DFT results

compound; space group; system; method; moment within spheres of topmost atoms (Fe) [μB]
LiSr2Fe2N3; #15; (110) face, top layer FeN, then Sr; r2SCAN meta-GGA; 2.59